| Compound | Space group | System | Theory | Remark | Result |
|---|---|---|---|---|---|
| NiSi | Pnma | chlorine atom occupying a silicon lattice site | RPBE | not checked against measurements | formation energy relative to the most stable Cl site in the extreme Ni-rich limit, where a native defect has zero formation energy 0.00 eV; formation energy relative to the most stable Cl site in the extreme Si-rich limit, where a native defect has zero formation energy 0.42 eV; defect formation energy relative to the lowest-energy Cl site, with chemical potentials halfway between their extremes 0.00 eV |
| fragmentation pathway [SnH3(NH2)]⁺ → SnH2(NH2) + [H]⁺ (gas phase) | - | - | ωB97M-V//ωB97X-D3(BJ) | not checked against measurements | dissociation energy at 0 K 7.77 eV |
| unsupported 2-cation-layer ZrO2 (111) slab cleaved from the monoclinic P21/c phase | - | after in-plane lattice relaxation, areas referred to the as-cut slab, bare surfaces | r2SCAN+rVV10 | not checked against measurements; the film left that phase as it relaxed, and what it became depends on the search | avg. bond length (cation layer no. 1 from the surface, top/bottom avg.) 2.157 Å |
| elementary step CH2CO* + * → CH2C* + O* on Cu(111) | - | - | RPBE//rev-vdW-DF2 | not checked against measurements | ΔE_rxn (species adsorbed separately) 0.95 eV |
| gas-phase dissociative ionization e⁻ + GaH(OEt) → GaH⁺ + OEt + 2 e⁻ | - | - | r2SCAN-D4//ωB97X-D3(BJ) | not checked against measurements; a structure keeps a stray imaginary mode | thermochemical onset at 0 K 10.73 eV |
| otherwise clean silicon (001)-2×1 surface with one phosphorus atom just beneath the site | - | reaction SiH3* → SiH2* + H* (decomposition of an adsorbed fragment; the group's H moves to a surface Si atom that is three or more bonds from its site, and its Si atom bonds to a surface Si atom that is two bonds from its site) at the two atoms of one dimer (Si-SiH3 and Si-H), periodic surface cell, 2.36 nm² | r2SCAN+rVV10 | a bare dimer is flat rather than buckled in some state; its electronic state is in doubt | d(H–Si) at the TS (bond formed) 1.65 Å; R(Si-Si) in the transition-state geometry, new bond 4.23 Å; R(Si-H) in the transition-state geometry, bond broken 1.96 Å; minimum possible magnitude of the imaginary frequency at the saddle point 789 1/cm |
| amorphous-phase Ga2O3 | - | Ga atom (with a share of the trapped electrons; neighbours O at 1.96, 1.98, 2.01 and 2.16 Å; nearest metal Ga at 2.49 Å; 2.76 Å from the defect) at interstitial H (charge -1; as a hydroxyl; nearest metals Ga at 2.6 Å, Ga at 2.6 Å, Ga at 2.8 Å, Ga at 2.8 Å and Ga at 2.9 Å) | r2SCAN ΔSCF | not checked against measurements; a learned potential made the glass; metals trap two of the electrons, and in HSE06 such forms are almost never as stable as charge +1; without the cell's charged background, about 0.2 eV higher per unit of positive charge | Ga 2p BE shift vs. mean Ga BE of the defect-free film -0.41 eV |
| RhCl(CO)2* dissociation to Rh(CO)2* + Cl* on Cl/Rh(111) with an initial coverage of 3.0 Cl atoms/nm² | - | cell cross-section 1.01 nm^2 | harmonic transition-state theory on r2SCAN+rVV10//rev-vdW-DF2 | the same calculation in rev-vdW-DF2 missed its lab check on clean surfaces' barriers; the slab's lower magnetic state isn't used; may be too fast, as any rise to the separated fragments isn't counted | log10 of the rate constant of the forward reaction in s⁻¹ at 200 °C 7.5; log10 of the rate constant of the forward reaction in s⁻¹ at 300 °C 8.4; log10 of the rate constant of the forward reaction in s⁻¹ at 400 °C 9.0; decadic logarithm of the reactive sticking coefficient at 300 °C in the absence of blocking by the layer 0.0 |
| the aqueous cleavage of the Si-N bond of Si(NH2)3-N(SiH3)2 (a cluster model of silicon nitride) by H2F3⁻ | - | 3 further explicit waters, etchant at 1 mol/L, associative path | ωB97M-V/SMD//B3LYP-D4 | this method missed its lab check | electronic energy ΔE of the product complex referenced to the free reactants -156.7 kJ/mol |
| atomic hydrogen adsorbed on the clean (111) facet of Ag | - | 0.87 adsorbates per nm² | RPBE | the same calculation in r2SCAN+rVV10 missed its lab check | adsorption energy E_ads (negative = exothermic) -1.96 eV; adsorption energy using one-half the total energy of free H2 as the zero 0.33 eV |
| gaseous GaI2 | - | name: gallium diiodide | PBE0-D3(BJ)//ωB97X-D3(BJ) | not checked against measurements | vertical ionization energy 8.21 eV; adiabatic ionization energy 7.43 eV; AEA 3.07 eV |
| third transition state in the aqueous cleavage of the Si-O bond of SiF3-OSi(OSiH3)3 (a cluster model of SiO2) by HF with H3O⁺ | - | 3 further explicit waters, etchant at 1 mol/L, its parts already together, associative path; at this point: H transfer | B3LYP-D4/C-PCM | - | silicon–oxygen separation along the bond to the leaving group 1.816 Å; magnitude of the imaginary frequency ν‡ 434 1/cm |
| gaseous ZrCl3I⁺ | - | doublet, cation of: trichloroiodozirconium | ωB97X-D3(BJ) | - | zero-point energy E_ZP 0.118 eV; lowest harmonic frequency 29 1/cm; maximum harmonic vibrational wavenumber 486 1/cm |
| gaseous LaOF | - | name: fluorooxolanthanum | ωB97M-V//ωB97X-D3(BJ) | not checked against measurements; the ion may have a lower form | AEA 0.67 eV; VDE (anion) 0.84 eV |
| one Li atom on free-standing monolayer h-BN with a six-atom hole (one ring) whose 6 rim atoms each carry one H | - | - | HSE06+rVV10 on r2SCAN+rVV10 geometries | not checked against measurements | E_b for penetration through the sheet, from the landing site 0.59 eV |
| Ru/Co(10-10) (single adatom) | - | - | RPBE | - | energy change on swapping places with a surface atom -0.082 eV |
| amorphous Al2O3 with 7.2 F per nm² | - | reaction Al(hfac)2* + F* + Hhfac(g) → Al(hfac)3* + HF(g) at a top Al atom (originally bonded to 2 O and 2 F), 1.11 nm² cell | ωB97M-V//r2SCAN+rVV10 | not checked against measurements; a state may be metastable; crowded by its periodic images; one patch of a glass that a learned potential made; the surface is metastable, as it has a lower form | reaction energy ΔE for taking up the ligand 0.71 eV |
| polar Pca2₁ ZrO2 containing Fe on 6.25% of cation sites together with compensating O-site vacancies on 1.56% of O sites | - | fully relaxed, one Zr30Fe2O63 SQS, uniform switching through the tetragonal P4_2/nmc structure | PBEsol | the same calculation in r2SCAN+rVV10 missed its lab check; real films switch at far lower fields | intrinsic coercive field from the maximum slope of the switching path, forward 6.6 MV/cm; intrinsic switching field from the maximum slope of the energy path, backward 4.5 MV/cm |
| bond cleavage in gaseous TaO(OH)3⁻ yielding Ta(OH)3⁻ and a neutral O atom | - | - | ωB97M-V//ωB97X-D3(BJ) | not checked against measurements; the ion is at best metastable | dissociation energy at 0 K 7.78 eV |
| O interstitial in an amorphous In-Ga mixed oxide (In:Ga = 2:1 by moles of metal) | - | at a site where it rests at charge 0 as a peroxide ion, with O bonded to Ga at 1.98 Å, In at 2.30 Å, In at 2.32 Å, and O bonded to Ga at 2.13 Å, In at 2.13 Å | HISS | a learned potential made the glass; not checked against measurements, and a related check on crystals missed; a single hole may be bound too weakly; one site in one model | (0/−) level's depth below the conduction band minimum 0.96 eV; (−/2−) level's depth below the conduction band minimum 1.97 eV; (0/−) level relative to the valence band maximum 2.34 eV; (−/2−) level relative to the valence band maximum 1.33 eV |
| Ga-Zn-O in the amorphous phase (Ga:Zn at. ratio 1:5) | - | O atom (bonded to 4 Zn; 3.07 Å from the defect) at interstitial H (charge -1; as H on metal; nearest metals Zn at 1.7 Å, Zn at 1.8 Å, Zn at 2.6 Å, Zn at 3.3 Å and Zn at 3.3 Å) | LAK on r2SCAN geometries | such values missed their lab check; a learned potential made the glass; usually not the lowest form at this charge | nuclear quadrupole coupling constant C_Q of ¹⁷O 2.57 MHz |
| the reaction Ru(acac)3(g) + 6 Al(C2H5)3(g) → RuAl6(s) + 3 CH3CHCHC(CH3)O(g) + 27/2 C2H4(g) + 9/2 C2H6(g) + 3 H2O(g) | - | acac: acetylacetonate | ωB97M(2) with measured sublimation enthalpies and rev-vdW-DF2's formation energy of the solid | the same calculation in ωB97M-V missed its lab check | ΔH_rxn(298 K) 5.16 eV |
| gas-phase dissociative ionization e⁻ + FeCpMe(CO) → FeCpMe + CO⁺ + 2 e⁻ | - | - | ωB97M-V//ωB97X-D3(BJ) | not checked against measurements; a structure keeps a stray imaginary mode | thermochemical onset at 0 K 14.75 eV |
| gas-phase reaction SiMe3(NEtMe) → SiHMe3 + MeN=CHMe | - | - | transition-state theory on CCSD(T)//PBE0-D3(BJ) | not checked against measurements | log10 of the high-pressure-limit rate constant in s⁻¹ at 200 °C -23.1; log10 of the high-pressure-limit rate constant in s⁻¹ at 300 °C -16.7; log10 of the high-pressure-limit rate constant in s⁻¹ at 400 °C -12.3 |